Simulation summary

When CaZrO$_3$ in its perovskite form (biaxially strained (111) film, ε = -2%, space group P21/c) is calculated with r2SCAN+rVV10 (remark: not checked against measurements), the O-projected weight of the valence band edge is 0.96, the zirconium character of the conduction-band-edge states is 0.85, the oxygen character of the conduction-band-edge states is 0.08 and the calcium character of the conduction-band-edge states is 0.07.

We ran r2SCAN+rVV10 on anatase TiO2 with 1 Ba for Ti and 2 F for O in 16 formula units (lowest arrangement found, stress-free, space group P-4m2) (remark: not checked against measurements) and found that its O-projected weight of the valence band edge is 0.92 and its titanium character of the conduction-band-edge states is 0.98.

We ran r2SCAN+rVV10 on anatase TiO$_2$ co-doped with 1 Ga and 1 Ta on Ti sites per 16 formula units (Pmm2 symmetry, lowest in energy of the configurations tested, relaxed at zero stress) (remark: not checked against measurements) and found that its O-projected weight of the valence band edge is 0.97 and its titanium character of the conduction-band-edge states is 0.97.

We ran r2SCAN+rVV10 on an anatase TiO$_2$ supercell of 8 formula units with 2 In substituting for Ti and 2 Cl for O (stress-free Cm structure, most stable atomic arrangement found) (remark: not checked against measurements; the anatase cell is probably only metastable) and found that its O-projected weight of the valence band edge is 0.74, its Cl-projected weight of the valence band edge is 0.21, its titanium character of the conduction-band-edge states is 0.95 and its oxygen character of the conduction-band-edge states is 0.05.

We ran r2SCAN+rVV10 on LaAlO$_3$ in its perovskite form (stress-free, space group Imma) (remark: not checked against measurements; its symmetry isn't settled) and found that its O-projected weight of the valence band edge is 0.96, its lanthanum character of the conduction-band-edge states is 0.88 and its oxygen character of the conduction-band-edge states is 0.12.

When Hf-substituted perovskite SrTiO$_3$ (1 Hf on Ti sites per 4 formula units) ((001) film coherently strained to SrVO$_3$, space group P4) is calculated with r2SCAN+rVV10 (remark: not checked against measurements; for one orientation of the dopants), the O-projected weight of the valence band edge is 0.96 and the titanium character of the conduction-band-edge states is 0.96.

When an anatase cell of 8 TiO$_2$ units with gallium replacing 1 of the titanium atoms and 1 H in the interstices (stress-free P1 structure, lowest-energy arrangement identified) is calculated with r2SCAN+rVV10 (remark: not checked against measurements), the O-projected weight of the valence band edge is 0.98 and the titanium character of the conduction-band-edge states is 0.98.

When Sr$_3$Zr$_2$O$_7$ (Ruddlesden-Popper) ((001) film at 0% biaxial strain, space group Cmc21) is calculated with r2SCAN+rVV10 (remark: not checked against measurements), the O-projected weight of the valence band edge is 0.95, the zirconium character of the conduction-band-edge states is 0.86, the strontium character of the conduction-band-edge states is 0.09 and the oxygen character of the conduction-band-edge states is 0.05.

When rutile TiO$_2$ with 2 Ti replaced by La and 1 oxygen vacancy in a supercell of 8 formula units (lowest-energy configuration found, (110) film under -2% biaxial strain, space group P1) is calculated with r2SCAN+rVV10 (remark: not checked against measurements; the rutile cell is probably only metastable; the rutile cell is partly reconstructed; for one orientation of the dopants), the O-projected weight of the valence band edge is 0.97, the titanium character of the conduction-band-edge states is 0.89 and the oxygen character of the conduction-band-edge states is 0.10.

We ran r2SCAN+rVV10 on (La, Al) co-substituted perovskite SrTiO$_3$ (2 La on Sr sites and 2 Al on Ti sites per 8 formula units) (one quasi-random cell, stress-free, space group Amm2) (remark: not checked against measurements) and found that its O-projected weight of the valence band edge is 0.96 and its titanium character of the conduction-band-edge states is 0.95.

We ran r2SCAN+rVV10 on a rutile TiO$_2$ supercell (8 formula units) containing 2 oxygen vacancies and 2 Zn substituting for Ti (stress-free P1 structure, lowest-energy arrangement identified) (remark: not checked against measurements; the rutile cell is probably only metastable) and found that its O-projected weight of the valence band edge is 0.97, its titanium character of the conduction-band-edge states is 0.94 and its oxygen character of the conduction-band-edge states is 0.06.

When PbTiO$_3$ in its perovskite form (biaxially strained (001) film, ε = -2%, space group P4mm) is calculated with r2SCAN+rVV10 (remark: not checked against measurements), the O-projected weight of the valence band edge is 0.66, the Pb-projected weight of the valence band edge is 0.33 and the titanium character of the conduction-band-edge states is 0.98.